Computed values

1. V₂HfP (Cmcm, no. 63), neutral interstitial boron (Bᵢ), 24-atom cell: MS-B86bl density of states within about 0.4 eV of the Fermi level 0.517 states/eV per atom
2. alpha-elemental tin, substitutional chromium dopant (Cr_Sn), 1 in 32: PBEsol density of states within about 0.4 eV of the Fermi level 0.213 states/eV per atom, largest spin moment on one atom 3.329 μB
3. Ti₅GeSi₂ (Fmmm, no. 69): PBEsol density of states within about 0.4 eV of the Fermi level 0.998 states/eV per atom
4. Fe₄Ti₃P₄ (Immm, no. 71): r2SCAN density of states within about 0.4 eV of the Fermi level 0.661 states/eV per atom
5. RaAs3 (C2/m), La substituting for Ra, 1 in 8: r2SCAN density of states within about 0.4 eV of the Fermi level 0.200 states/eV per atom
6. Zn₂HfSc (P4/mmm, no. 123), neutral zinc on the hafnium site (Zn_Hf), 32-atom cell: PBEsol density of states within about 0.4 eV of the Fermi level 0.746 states/eV per atom
7. InCu₃Sr₂Ge₄ (P4̄m2, no. 115), indium-site gallium (Ga_In), 1 in 4: r2SCAN density of states within about 0.4 eV of the Fermi level 0.308 states/eV per atom
8. GeSb3Se6 (P1): HSEsol density of states within about 0.4 eV of the Fermi level 0.266 states/eV per atom
9. Al₂In₂N₃Sb (Pm, no. 6): HSE06 density of states within about 0.4 eV of the Fermi level 0.105 states/eV per atom
10. Hf₂CN (R3m, no. 160), carbon-site boron (B_C), 1 in 7: r2SCAN+D3(BJ)-ATM density of states within about 0.4 eV of the Fermi level 0.310 states/eV per atom
11. InNbMg₂ (P4/mmm, no. 123): HISS density of states within about 0.4 eV of the Fermi level 0.268 states/eV per atom
12. Ta2GaC MAX phase (P63/mmc), Sn substituting for Ga, 1 in 8: HSE12 density of states within about 0.4 eV of the Fermi level 0.274 states/eV per atom
13. Al₂Nb₃ZrC₂ (P3m1, no. 156), carbon-site nitrogen (N_C) (next to 3 Nb and 3 Zr), 1 in 8: r2SCAN+D3(BJ) density of states within about 0.4 eV of the Fermi level 0.347 states/eV per atom
14. Y2FeAl4Ge2 (I4/mmm), neutral Ge-on-Al antisite, 36-atom cell: r2SCAN density of states within about 0.4 eV of the Fermi level 0.332 states/eV per atom
15. Co3Ni4Al7 (Pm): HSE12s density of states within about 0.4 eV of the Fermi level 0.287 states/eV per atom
16. Cu₃Pt₄ (I4/mmm, no. 139), platinum-site gallium (Ga_Pt) (site 1 of 2), 1 in 20: r2SCAN density of states within about 0.4 eV of the Fermi level 0.777 states/eV per atom
17. Al₃Cu₂ (P3̄m1, no. 164), aluminum-site sodium (Na_Al) (11-fold site), 1 in 27: PBEsol density of states within about 0.4 eV of the Fermi level 0.263 states/eV per atom
18. Pd₂Hf₂Te₇Cl (Cm, no. 8), far pair: MS-PBEl density of states within about 0.4 eV of the Fermi level 0.391 states/eV per atom
19. Al₂NiCoIr₂Hf₂ (P4̄m2, no. 115): HSE06 density of states within about 0.4 eV of the Fermi level 0.336 states/eV per atom, spin polarisation near the Fermi level 32.78 %, largest spin moment on one atom 1.695 μB
20. YSc2Zn (P4/mmm), neutral Y-on-Zn antisite, 32-atom cell: HSE06 density of states within about 0.4 eV of the Fermi level 0.856 states/eV per atom
21. cobalt distannide (CoSn₂) (I4/mcm, no. 140), tin-site lead (Pb_Sn), 1 in 16: HSE06 density of states within about 0.4 eV of the Fermi level 0.328 states/eV per atom
22. Mo₂Hf₂C₃Si (P3m1, no. 156), molybdenum-site iron (Fe_Mo) (site 3 of 4), 8.33% Fe: r2SCAN density of states within about 0.4 eV of the Fermi level 0.385 states/eV per atom
23. Al₃Pt₄MgCa₂ (P4̄m2, no. 115), neutral calcium vacancy (V_Ca), 40-atom cell: rev-vdW-DF2 density of states within about 0.4 eV of the Fermi level 0.385 states/eV per atom
24. ordered TaWS₀.₅Se₃.₅ (P3m1, no. 156): r2SCAN density of states within about 0.4 eV of the Fermi level 0.344 states/eV per atom
25. Pd6Al (R-3): PBEsol density of states within about 0.4 eV of the Fermi level 1.029 states/eV per atom
26. Zr₄BN₃ (Pm3̄m, no. 221), neutral boron vacancy (V_B), 32-atom cell: r2SCAN density of states within about 0.4 eV of the Fermi level 0.296 states/eV per atom
27. TiVMo6 (P4/mmm), Sn substituting for V, 1 in 4: r2SCAN+D3(BJ)-ATM density of states within about 0.4 eV of the Fermi level 0.690 states/eV per atom
28. CuAu₆Pd (P4/mmm, no. 123): PBEsol density of states within about 0.4 eV of the Fermi level 0.322 states/eV per atom
29. SnGe₃Si₁₀ (R3m, no. 160), germanium-site indium (In_Ge) (site 2 of 3), 1 in 9: optB88-vdW density of states within about 0.4 eV of the Fermi level 0.082 states/eV per atom
30. Pt₃MnY₂Si₄ (P4̄m2, no. 115), neutral silicon on the platinum site (Si_Pt) (4-fold site), 30-atom cell: WC density of states within about 0.4 eV of the Fermi level 0.453 states/eV per atom, spin polarisation near the Fermi level -13.94 %, net spin moment of the cell 8.941 μB, largest spin moment on one atom 2.824 μB
31. SnAuPt₄ (P2₁/m, no. 11): MS0 density of states within about 0.4 eV of the Fermi level 0.558 states/eV per atom
32. CsCl-type ZnSc, neutral zinc vacancy (V_Zn), 32-atom cell: PBEsol density of states within about 0.4 eV of the Fermi level 0.931 states/eV per atom